## Sc5TiCu6 intermetallic (space group Immm, No. 71)
DFT (r2SCAN) results
nearest neighbours (Ti–Cu): 2.60 Å
nearest neighbours (Sc–Cu): 2.71 Å

## OsOBrCl (space group Imm2)
r²SCAN+rVV10 results
nearest neighbours (Os–O): 1.85 Å
nearest neighbours (Os–Cl): 2.42 Å
nearest neighbours (Os–Br): 2.51 Å

## Sn2P2O7 (space group C2/c, No. 15)
r²SCAN+rVV10 results
nearest neighbours (P–O): 1.51 Å
nearest neighbours (Sn–O): 2.09 Å

## CaPt2O4 (calcium platinum oxide) (space group P4_2/mmc, No. 131)
DFT (r2SCAN) results
nearest neighbours (Pt–O): 1.98 Å
nearest neighbours (Ca–O): 2.47 Å

## RbC4O3SF9 (space group P2_1/c, No. 14)
r²SCAN+rVV10 results
nearest neighbours (C–F): 1.33 Å
nearest neighbours (O–S): 1.45 Å
nearest neighbours (Rb–O): 2.84 Å

## AsP3 (space group Pm, No. 6)
r²SCAN+rVV10 results
nearest neighbours (P–P): 2.27 Å
nearest neighbours (As–P): 2.39 Å

## BaLa2ZnS5 (space group I4/mcm)
DFT (r2SCAN) results
nearest neighbours (Zn–S): 2.29 Å
nearest neighbours (La–S): 2.83 Å
nearest neighbours (Ba–S): 3.42 Å

## Ca11Al14O32 (calcium aluminum oxide) (space group C2, No. 5)
DFT (r2SCAN) results
nearest neighbours (Al–O): 1.70 Å
nearest neighbours (Ca–O): 2.26 Å

## TiV2C2 (titanium vanadium carbide) (space group Immm, No. 71)
DFT (r2SCAN) results
nearest neighbours (V–C): 2.01 Å
nearest neighbours (Ti–C): 2.13 Å

## hexagonal Ge2Sb2Te5 (space group P-3m1, No. 164)
r²SCAN+rVV10 results
nearest neighbours (Ge–Te): 2.81 Å
nearest neighbours (Sb–Te): 2.99 Å

## Bi2NiGaO6 (bismuth nickel gallium oxide) (space group R3, No. 146)
DFT (r2SCAN) results
nearest neighbours (Ga–O): 1.93 Å
nearest neighbours (Ni–O): 2.01 Å
nearest neighbours (Bi–O): 2.27 Å

## SrZnO2 (strontium zinc oxide) (space group Pnma, No. 62)
DFT (r2SCAN) results
nearest neighbours (Zn–O): 1.94 Å
nearest neighbours (Sr–O): 2.57 Å

## Hf3TiO8 (hafnium titanium oxide) (space group P-1, No. 2)
DFT (r2SCAN) results
nearest neighbours (Ti–O): 1.87 Å
nearest neighbours (Hf–O): 2.01 Å

## Sc5SiS5 (space group C2/m, No. 12)
DFT (r2SCAN) results
nearest neighbours (Sc–S): 2.55 Å
nearest neighbours (Sc–Si): 2.62 Å

## Ba6RhN (barium rhodium nitride) (space group C2/m, No. 12)
r²SCAN+rVV10 results
nearest neighbours (Ba–N): 2.76 Å
nearest neighbours (Ba–Rh): 2.98 Å

## Mo2Se3S (space group P3m1, No. 156)
r²SCAN+rVV10 results
nearest neighbours (Mo–S): 2.42 Å
nearest neighbours (Mo–Se): 2.52 Å

## ε-Fe2N
DFT (r2SCAN) results
nearest neighbours (Fe–N): 1.97 Å

## Cu2PtCl6 (copper platinum chloride) (space group R-3, No. 148)
r²SCAN+rVV10 results
nearest neighbours (Cu–Cl): 2.21 Å
nearest neighbours (Pt–Cl): 2.36 Å

## WCoP (tungsten cobalt phosphide) (space group Pnma, No. 62)
DFT (r2SCAN) results
nearest neighbours (Co–P): 2.16 Å
nearest neighbours (W–P): 2.36 Å

## Sc4C3 (scandium carbide) (space group I-43d, No. 220)
DFT (r2SCAN) results
nearest neighbours (Sc–C): 2.25 Å

## C11H16Ag4I4N4 (space group P2/c, No. 13)
r²SCAN+rVV10 results
nearest neighbours (C–H): 1.08 Å
nearest neighbours (C–N): 1.33 Å
nearest neighbours (Ag–N): 2.26 Å
nearest neighbours (Ag–I): 2.80 Å

## BaRuP (barium ruthenium phosphide) (space group P4/nmm, No. 129)
r²SCAN+rVV10 results
nearest neighbours (Ru–P): 2.33 Å
nearest neighbours (Ba–P): 3.32 Å

## CaSb2F12 (space group C2)
r²SCAN+rVV10 results
nearest neighbours (Sb–F): 1.85 Å
nearest neighbours (Ca–F): 2.26 Å

## Ca2Ti3O8 (calcium titanium oxide) (space group C2/m, No. 12)
DFT (r2SCAN) results
nearest neighbours (Ti–O): 1.90 Å
nearest neighbours (Ca–O): 2.30 Å